ZrP2O7 (space group Pnnm), Mn_{Zr}, in the growth that favours it most / r²SCAN with HSE06 band edges (remark: further charges may be stable; The perfect crystal gains by a distortion that a defect or a carrier set off in another calculation, so it is probably unstable at 0 K, and these numbers are for the undistorted form) / formation energy (EF = Eg/2) 0.76 eV
CaMgGe2O6 (space group C2/c), Eu on Ca's site, in the growth that favours it most / r²SCAN with HSE06 band edges / formation energy (EF = Eg/2) -0.43 eV
NbO2 (space group P21/c), Cl_{O}, site 4e at 0.4 0.2 0.61, in the growth that favours it most / r²SCAN with HSE06 band edges / formation energy (EF = Eg/2) 1.72 eV
alpha-TiNBr (space group Pmmn), Br on N's site, in equilibrium with the phases into which the crystal would decompose / r²SCAN+rVV10 with HSE06 band edges (remark: further charges may be stable) / formation energy (EF = Eg/2) 0.75 eV
TiZrCa2Si2O10 (space group P-1), Nb_{Zr}, in the growth that favours it most / r²SCAN with HSE06 band edges (remark: further charges may be stable) / formation energy (EF = Eg/2) -1.42 eV
ScY3O6 (space group R-3), Sc_{Y}, in the growth that favours it most / r²SCAN with HSE06 band edges (remark: further charges may be stable) / formation energy (EF = Eg/2) 0.32 eV
BaV2TeO8 (space group P21/c), V on Te's site, in the growth that favours it most / r²SCAN with HSE06 band edges / formation energy (EF = Eg/2) 0.92 eV
B-Nb2O5 (space group C2/c), Hf on Nb's site, in the growth that favours it most / r²SCAN with HSE06 band edges (remark: further charges may be stable) / formation energy (EF = Eg/2) 1.00 eV
Hf2ON2 (space group P1), S_{N}, site 1a at 0.5 0.26 0.03, in the growth that favours it most / r²SCAN with HSE06 band edges / formation energy (EF = Eg/2) 1.85 eV
Zn2TiO4 (space group P4322), Cl on O's site, site 8d at 0.02 0.26 0.25, in the growth that favours it most / r²SCAN with HSE06 band edges (remark: further charges may be stable) / formation energy (EF = Eg/2) 0.16 eV
normal spinel TiMg2O4, Nb_{Ti}, in the growth that favours it most / r²SCAN with HSE06 band edges / formation energy (EF = Eg/2) -0.69 eV
Ba3W2O9 (space group R-3c), La on Ba's site, in the growth that favours it most / r²SCAN with HSE06 band edges / formation energy (EF = Eg/2) 0.13 eV
WSrBa2O6 (space group C2/m), K_{Ba}, in the growth that favours it most / r²SCAN with HSE06 band edges / formation energy (EF = Eg/2) 0.00 eV
Ga4SbAs3 (space group P-43m), H_{i}, in the growth that favours it most / r²SCAN+rVV10 with HSE06 band edges (remark: further charges may be stable) / formation energy (EF = Eg/2) 1.95 eV
WBi6O12 (space group R-3), vanadium incorporated on the W sublattice, in the growth that favours it most / r²SCAN+rVV10 with HSE06 band edges / formation energy (EF = Eg/2) 1.13 eV
LiNbO3-type TiZnO3 (space group R3c), Co_{Zn}, in the growth that favours it most / r²SCAN with HSE06 band edges (remark: further charges may be stable) / formation energy (EF = Eg/2) 0.05 eV
TlKO2 (space group R-3m), Cl_{O}, in the growth that favours it most / r²SCAN with HSE06 band edges (remark: further charges may be stable) / formation energy (EF = Eg/2) 1.23 eV
SnTiO4 (space group I41md), Al_{Sn}, in the growth that favours it most / r²SCAN with HSE06 band edges / formation energy (EF = Eg/2) 0.72 eV
paralstonite BaCaC2O6, K_{Ba}, in the growth that favours it most / r²SCAN with HSE06 band edges (remark: further charges may be stable) / formation energy (EF = Eg/2) -0.61 eV
Ta2Ca4O9 (space group P21/c), Cl_{O}, site 4e at 0.17 0.17 0.55, in the growth that favours it most / r²SCAN with HSE06 band edges (remark: further charges may be stable) / formation energy (EF = Eg/2) 0.35 eV
Aurivillius-phase W2Bi2O9 (space group Pbcn), Bi_{W}, in the growth that favours it most / r²SCAN with HSE06 band edges / formation energy (EF = Eg/2) 3.15 eV
Sr3BaF8 (space group Pm-3m), La_{Ba}, in the growth that favours it most / r²SCAN with HSE06 band edges (remark: further charges may be stable) / formation energy (EF = Eg/2) -2.98 eV
α-Zn2V2O7 (space group C2/c), Al on Zn's site, in the growth that favours it most / r²SCAN with HSE06 band edges (remark: further charges may be stable) / formation energy (EF = Eg/2) -0.40 eV
BaAg2MgV2O8 (space group P-3), K on Ba's site, in equilibrium with the phases into which the crystal would decompose / r²SCAN with HSE06 band edges (remark: further charges may be stable) / formation energy (EF = Eg/2) -0.23 eV
BaSn2O4H2 (space group P21/m), Vac_{H}, site 2e at 0.7 0.25 0.78, in equilibrium with the phases into which the crystal would decompose / r²SCAN+rVV10 with HSE06 band edges (remark: further charges may be stable) / formation energy (EF = Eg/2) 1.10 eV
fergusonite NbYO4, Nb_{Y}, in the growth that favours it most / r²SCAN with HSE06 band edges (remark: further charges may be stable) / formation energy (EF = Eg/2) -0.92 eV
NbBaSbO6 (space group P-31c), La_{Ba}, in the growth that favours it most / r²SCAN with HSE06 band edges / formation energy (EF = Eg/2) -0.53 eV
ZrHfCa2O6 (space group P21/c), Hf_{Zr}, in the growth that favours it most / r²SCAN with HSE06 band edges (remark: further charges may be stable) / formation energy (EF = Eg/2) 0.00 eV
monoclinic Sc2O3, Mg_{Sc}, site 4i at 0.47 0 0.18, in the growth that favours it most / r²SCAN with HSE06 band edges / formation energy (EF = Eg/2) -0.07 eV
VMgCuO4 (space group Cmcm), vanadium-on-Mg antisite defect, in the growth that favours it most / r²SCAN with HSE06 band edges (remark: further charges may be stable) / formation energy (EF = Eg/2) 1.23 eV
alpha-NaFeO2-type HfSrN2 (space group R-3m), O_{N}, in the growth that favours it most / r²SCAN with HSE06 band edges (remark: further charges may be stable) / formation energy (EF = Eg/2) -0.55 eV
PbRb2O3 (space group Pnma), Sb_{Pb}, in the growth that favours it most / r²SCAN with HSE06 band edges (remark: further charges may be stable) / formation energy (EF = Eg/2) -0.20 eV